Computed values

Compound	Space group	System	Method	Remark	Result
MoMnIrSi	F-43m	(110) surface, 6.3 Å film	TM	doubtful	net magnetization 0.62 Bohr magnetons per atom
C2NTi3(010) surface	Immm	thickness t = 10.6 Å	DFT (PBEsol)	-	near-Fermi-level density of states (DOS, window half-width ≈ 0.2 eV) 0.210 states/eV per atom
CdHg2Se2Te(110) surface	Cmc21	thickness t = 19.8 Å	PBEsol+D3(BJ)	-	theoretical band gap 0.32 eV
MgZn2Te3	Cmc21	neutral Te vacancy (site 3 of 3), 24-atom cell, from the pure elements	r2SCAN+D3(BJ)-ATM	-	E_form 3.61 eV
O3SrV(010) surface	P21/m	thickness t = 5.9 Å	HSE06 hybrid DFT	-	surface energy γ 0.67 J m-2
MgO4V2	I41/amd	Ta_Mg, site fraction 1/4	HSE06 hybrid DFT	not the ground state	spin polarization near the Fermi level 99.58 %; cell spin magnetic moment 19 μ_B; largest on-site spin moment 1.991 μ_B
As5PSc6(010) surface	C2/m	thickness t = 17.1 Å	DFT (PBEsol)	-	surface energy γ 1.48 J m-2
CuCo2Sn2	P2/c	-	PBEsol+DMFT	-	maximum dynamically screened moment of a d shell in the paramagnetic state 0.298 μ_B; largest instantaneous d-electron local moment 1.388 μ_B
BaPSc	P4/nmm	Sc_Ba^0, 24-site supercell	DFT (PBEsol)	-	near-Fermi-level density of states (DOS, window half-width ≈ 0.4 eV) 1.062 states/eV per atom
Au4Ga3InSr2	P-4m2	V_Au^0 (site 1 of 3), 30-site supercell	HSE06 hybrid DFT	-	near-Fermi-level density of states (DOS, window half-width ≈ 0.4 eV) 0.391 states/eV per atom
Ga2InPSb2(010) surface	Cm	thickness t = 8.5 Å	HSE06 hybrid DFT	-	surface energy γ 0.46 J m-2
Al4Co3Ni	P4/mmm	-	OFR2	-	near-Fermi-level density of states (DOS, window half-width ≈ 0.4 eV) 0.427 states/eV per atom; spin polarization near the Fermi level 25.82 %; largest on-site spin moment 0.455 μ_B